{"formula": "Si substituting for Ru at the RuAl(110)/N-terminated TiN(111) coincidence interface", "case": "substituting for Ru 0.7 Å from the interface plane, one solute atom per 1.64 nm², matched at 13:21 surface cells, rotated by 11.3°, TiN strained by 1.7% and -1.2%", "xc": "r2SCAN meta-GGA", "remark": "not checked against measurements; an idealized interface, with no sites tried inside the TiN", "ΔE_seg from a substitutional site in bulk RuAl (negative = attractive) [eV]": -1.09}
{"formula": "Ru-site Si at the [1-10] symmetric tilt Σ3 (112) grain boundary in CsCl-type RuAl", "case": "Γ = 1/0.87 atoms/nm²", "xc": "RPBE", "remark": "not checked against measurements", "lowest segregation energy, referenced to a substitutional site in bulk RuAl (negative values favour segregation) [eV]": -0.72}